First-principles data

reaction Cu(CF2C(O)CHC(CF3)O)(cod)* → Cu(CF2C(O)CHC(CF3)O)* + cod* on Al/Cu-terminated η2-CuAl(001) (axes b < c < a), cod: 1,5-cyclooctadiene / rev-vdW-DF2 (remark: this method puts whole depositions too far uphill) / reaction energy (each species adsorbed separately) -0.40 eV
amorphous In2O3, reaction In-O + NH3 → In-NH2 + H-O of one molecule with one In-O bond, at one 2.24 Å bond picked as typical, with the attacked In bonded to 6 O, and the leaving O to 4 In at angles of 99°, 100° and 103° to the bond / rev-vdW-DF2 on r2SCAN+rVV10 geometries (remark: the same calculation in r2SCAN+rVV10 missed its lab check on reaction energies; a learned potential made the glass; other bonds change too; the search is unsure in glasses with a metal; the attacked bond doesn't fully break; includes a lasting rearrangement of the glass) / reaction energy (from the free gas and the empty glass, negative if favourable) 1.88 eV
reaction SiN(CH3)2* → N(CH3)2* + Si* on Ru/Si-terminated CsCl-type RuSi(110) precovered with 6.2 C per nm², surface cell area 0.97 nm² / r2SCAN+rVV10//rev-vdW-DF2 (remark: not checked against measurements; the surface itself rearranges; the layer rearranges into a higher form than its reference, and a lower one may exist; an adsorbed state may be short-lived; may include a further rebuilding of the surface) / reaction energy (each species adsorbed separately) -0.39 eV
the reaction Mo(NH3)(PF3)* → Mo(NH2)(PF3)* + H* on Mo/N-terminated β-Mo2N(001) / RPBE//rev-vdW-DF2 (remark: this method puts whole depositions too far uphill) / reaction energy (each species adsorbed separately) -0.83 eV
the reaction Co(tmeda)Cl2* + Si* → Co(tmeda)Cl* + SiCl* on Si-terminated CoSi2(111), tmeda: tetramethylethylenediamine / optB88-vdW//rev-vdW-DF2 (remark: this method puts whole depositions too far uphill) / reaction energy (each species adsorbed separately) -0.63 eV
CHCHCCHCC* → CCHCC* + C<sub>2</sub>H<sub>2</sub>* on Ir(100) / r2SCAN+rVV10//rev-vdW-DF2 (remark: not checked against measurements) / reaction energy (each species adsorbed separately) 0.03 eV
reaction AlH(CH<sub>3</sub>)<sub>2</sub>I* + Cu* → Al(CH<sub>3</sub>)<sub>2</sub>I* + CuH* on Al/Cu-terminated θ-CuAl<sub>2</sub>(101) / RPBE//rev-vdW-DF2 (remark: this method puts whole depositions too far uphill; a bond is so stretched that an adsorbate may be little more than its pieces; an adsorbate has partly split) / reaction energy (each species adsorbed separately) 0.20 eV
a-La<sub>2</sub>Hf<sub>2</sub>O<sub>7</sub>, reaction Hf-O + NH3 → Hf-NH2 + H-O of one molecule with one Hf-O bond, lowest value found among bonds of this type / r2SCAN+rVV10 (remark: this method missed its lab check on reaction energies; a learned potential made the glass; the search is unsure in glasses with a metal; the attacked bond doesn't fully break) / reaction energy (from the free gas and the empty glass, negative if favourable) -0.03 eV
the reaction CH2C(O)CHCO* + O* → CHC(O)CHCO* + OH* on Rh(100) / optB88-vdW//rev-vdW-DF2 (remark: not checked against measurements) / reaction energy (each species adsorbed separately) 0.38 eV
ZrCpCl3_ads + AlH<sub>3</sub>_ads → ZrCpCl2_ads + AlH<sub>3</sub>Cl_ads on Al-terminated D0_23-ZrAl<sub>3</sub>(110) / optB88-vdW//rev-vdW-DF2 (remark: this method puts whole depositions too far uphill) / reaction energy (each species adsorbed separately) -0.11 eV
rutile TiO<sub>2</sub>(110) slab chlorinated to 2.6 terminal Cl and 2.6 bridging Cl per square nanometer, etch step *TiCl2 + *O + HF(g) + HF(g) → *TiCl2-F + *O-H + HF(g), where F is shared with Ti (HF splitting its H-F bond over TiCl2 and O, with a second HF as the proton's relay), site with one Ti initially coordinated to four O (1.83, 1.84, 1.96, 2.01 Å) and two Cl (2.47, 2.50 Å), 1.15 nm² surface cell / HSE06-D3(BJ)//r2SCAN+rVV10 (remark: not checked against measurements; includes the strain of a crowded layer; other bonds change too; sensitive to the slab's thickness; the product isn't quite the equation's) / reaction energy (from the separated reactants to the separated products) -0.44 eV / reaction energy (from the separated reactants to the adsorbed products, before desorption) -1.40 eV / desorption energy of the gaseous product 0.96 eV
HCOOH* decomposition to CHOH* + O* over Mo(110) in the presence of coadsorbed ethylcyclopentadienyl (EtCp) at 2.3 nm⁻², surface cell area 1.75 nm² / rev-vdW-DF2 (remark: not checked against measurements) / reaction energy (each species adsorbed separately) -1.15 eV
AlH<sub>2</sub>(Me-amd)* → AlH<sub>2</sub>* + Me-amd* on RuAl(110) (Al/Ru termination), Me-amd: N,N'-dimethylacetamidinate / optB88-vdW//rev-vdW-DF2 (remark: this method puts whole depositions too far uphill) / reaction energy (each species adsorbed separately) 0.85 eV
the reaction SiH2I2* → SiH2I* + I* on Si-terminated IrSi(011) (axes b < a < c) precovered with 4.4 PF3 per nm², 1.57 nm² cell / optB88-vdW//rev-vdW-DF2 (remark: not checked against measurements; an adsorbed state may be short-lived) / reaction energy (each species adsorbed separately) -0.12 eV
SiBr<sub>2</sub>* dissociation to SiBr* and Br* on Mo/Si-terminated t-MoSi<sub>2</sub>(110) / rev-vdW-DF2 (remark: not checked against measurements) / reaction energy (each species adsorbed separately) -0.07 eV
SiO<sub>2</sub> (amorphous, ordinary density, from bond switching), reaction Si-O + HBr → Si-Br + H-O of one molecule with one Si-O bond, lowest value found among bonds of this type / r2SCAN+rVV10 (remark: this method missed its lab check on reaction energies; the glass is a bond-switching model) / reaction energy (from the free gas and the empty glass, negative if favourable) -0.12 eV